Calculated properties

Within DFT (r2SCAN), an O atom (neighbours Ga at 1.82 Å (which has 4 O), In at 2.16 Å (6 O), In at 2.28 Å (4 O); 2.71 Å from the defect) at interstitial H (charge -1; as H on metal; nearest metals In at 1.7 Å, Ga at 2.9 Å, In at 2.9 Å, Ga at 3.4 Å and Ga at 3.5 Å) in a-InGaZnO₄ at a low density of 5.53 g/cm³ (remark: not checked against measurements; a learned potential made the glass; usually not the lowest form at this charge; includes a lasting rearrangement of the glass; without the cell's charged background, about 0.2 eV higher per unit of positive charge; with the core hole its sign may differ) is found to have an initial-state O 1s binding-energy shift (relative to its element's mean in the defect-free film) of -0.41 eV and an initial-state O 1s binding-energy shift (relative to the same atom without the defect) of -0.65 eV.